Relaxed structures from a DFT study of the gas-phase abstraction Al(C2H5)3 + Br → Al(C2H4)(C2H5)2 + HBr

They can include metastable forms and fragments. Learned potentials proposed many of the starting structures.

The reactants' complex (1 Al, 1 Br, 6 C and 15 H atoms, doublet), relaxed in ωB97X-D3(BJ):
23
pbc="F F F"
Al -0.814 0.467 0.249
C 1.434 -0.087 0.786
H 1.127 -0.394 1.793
H 1.492 -0.888 0.038
C 2.284 1.126 0.632
H 3.307 0.904 0.998
H 1.902 1.965 1.232
H 2.372 1.439 -0.418
C -0.481 1.38 -1.451
H 0.115 2.293 -1.28
H -1.469 1.743 -1.794
C 0.155 0.503 -2.538
H -0.436 -0.41 -2.722
H 0.25 1.026 -3.505
H 1.17 0.171 -2.256
C -1.576 -1.331 0.379
H -2.64 -1.224 0.092
H -1.132 -1.976 -0.402
C -1.48 -2.005 1.754
H -2.007 -2.974 1.788
H -0.433 -2.204 2.039
H -1.91 -1.368 2.544
Br -1.229 1.842 2.042
